First-principles data

Compound; Symmetry; Functional; Result
C10H8AgClN2; C2/c, #15; r2SCAN+rVV10; "mean Bader basin volume (Ag) 21.0 Å³; mean Bader basin volume (C) 10.1 Å³; mean Bader basin volume (N) 12.6 Å³; mean Bader basin volume (H) 5.8 Å³; mean Bader basin volume (Cl) 29.1 Å³"
Nb4Rh5As5; I-4, #82; r2SCAN; "mean Bader basin volume (Nb) 14.2 Å³; mean Bader basin volume (Rh) 19.0 Å³; mean Bader basin volume (As) 21.3 Å³"
MnScN2; C2/m, #12; r2SCAN; "mean Bader basin volume (Mn) 8.4 Å³; mean Bader basin volume (Sc) 8.3 Å³; mean Bader basin volume (N) 12.3 Å³"
C28H36N2; P-1, #2; r2SCAN+rVV10; "mean Bader basin volume (C) 9.6 Å³; mean Bader basin volume (H) 6.9 Å³; mean Bader basin volume (N) 21.4 Å³"
La4GeSb; P21/m; r2SCAN; "mean Bader basin volume (La) 29.6 Å³; mean Bader basin volume (Ge) 36.4 Å³; mean Bader basin volume (Sb) 43.9 Å³"
Ca4Au3Ge; Pmm2, #25; r2SCAN; "mean Bader basin volume (Ca) 14.7 Å³; mean Bader basin volume (Au) 35.6 Å³; mean Bader basin volume (Ge) 34.8 Å³"
Y2Zn3Ga2; C2/m, #12; r2SCAN; "mean Bader basin volume (Y) 16.7 Å³; mean Bader basin volume (Zn) 18.3 Å³; mean Bader basin volume (Ga) 22.3 Å³"
C8H14O12Sr2; P21/c, #14; r2SCAN+rVV10; "mean Bader basin volume (Sr) 16.5 Å³; mean Bader basin volume (H) 3.7 Å³; mean Bader basin volume (C) 6.2 Å³; mean Bader basin volume (O) 16.6 Å³"
La3Au2Ga4; C2/m, #12; r2SCAN; "mean Bader basin volume (La) 22.5 Å³; mean Bader basin volume (Au) 28.6 Å³; mean Bader basin volume (Ga) 21.7 Å³"
Rb2BeSe2; Ibam; r2SCAN+rVV10; "mean Bader basin volume (Rb) 29.0 Å³; mean Bader basin volume (Be) 2.6 Å³; mean Bader basin volume (Se) 41.8 Å³"
PbV6O11; C2/m, #12; r2SCAN+U; "mean Bader basin volume (Pb) 19.8 Å³; mean Bader basin volume (V) 7.6 Å³; mean Bader basin volume (O) 11.6 Å³"
CoRh3As4; Pm, #6; r2SCAN; "mean Bader basin volume (Co) 10.9 Å³; mean Bader basin volume (Rh) 15.4 Å³; mean Bader basin volume (As) 16.0 Å³"
La5Au3; C2/m; r2SCAN; "mean Bader basin volume (La) 27.0 Å³; mean Bader basin volume (Au) 35.3 Å³"
Ca2CrAsO6; P21/m, #11; r2SCAN+U; "mean Bader basin volume (Ca) 10.9 Å³; mean Bader basin volume (Cr) 7.6 Å³; mean Bader basin volume (As) 5.9 Å³; mean Bader basin volume (O) 11.7 Å³"
C13H11Cl2N2Sb; P21/m, #11; r2SCAN+rVV10; "mean Bader basin volume (N) 13.0 Å³; mean Bader basin volume (H) 6.4 Å³; mean Bader basin volume (C) 10.5 Å³; mean Bader basin volume (Sb) 21.0 Å³; mean Bader basin volume (Cl) 33.4 Å³"
MgCoO(PO4); P-1; r2SCAN+U; "mean Bader basin volume (Mg) 4.9 Å³; mean Bader basin volume (Co) 7.9 Å³; mean Bader basin volume (P) 2.8 Å³; mean Bader basin volume (O) 14.3 Å³"
MgCu5Ge2; P4/mmm; r2SCAN; "mean Bader basin volume (Mg) 5.3 Å³; mean Bader basin volume (Cu) 13.1 Å³; mean Bader basin volume (Ge) 17.8 Å³"
Ba9La3Mg5Nb7O36; Pmm2; r2SCAN; "mean Bader basin volume (Ba) 21.3 Å³; mean Bader basin volume (La) 19.2 Å³; mean Bader basin volume (Mg) 4.6 Å³; mean Bader basin volume (Nb) 8.8 Å³; mean Bader basin volume (O) 13.2 Å³"
Ba2GdPuO6; Fm-3m, #225; r2SCAN+U; "mean Bader basin volume (Ba) 24.9 Å³; mean Bader basin volume (Gd) 13.8 Å³; mean Bader basin volume (Pu) 14.1 Å³; mean Bader basin volume (O) 15.1 Å³"
ScNi2IrB; P4/mmm, #123; r2SCAN; "mean Bader basin volume (Sc) 10.0 Å³; mean Bader basin volume (Ni) 12.9 Å³; mean Bader basin volume (Ir) 20.2 Å³; mean Bader basin volume (B) 6.8 Å³"
ZrNi3Ga2; P63/mmc; r2SCAN; "mean Bader basin volume (Zr) 13.4 Å³; mean Bader basin volume (Ni) 13.7 Å³; mean Bader basin volume (Ga) 13.4 Å³"
Ag2BrClF; C2/m, #12; r2SCAN+rVV10; "mean Bader basin volume (Ag) 17.5 Å³; mean Bader basin volume (Br) 30.3 Å³; mean Bader basin volume (Cl) 28.3 Å³; mean Bader basin volume (F) 13.2 Å³"
Sc4Rh3Pd; R-3m, #166; r2SCAN; "mean Bader basin volume (Sc) 10.3 Å³; mean Bader basin volume (Rh) 23.6 Å³; mean Bader basin volume (Pd) 22.8 Å³"
Y2Cu4SnGe3; P-4m2; r2SCAN; "mean Bader basin volume (Y) 16.1 Å³; mean Bader basin volume (Cu) 15.3 Å³; mean Bader basin volume (Sn) 21.9 Å³; mean Bader basin volume (Ge) 20.3 Å³"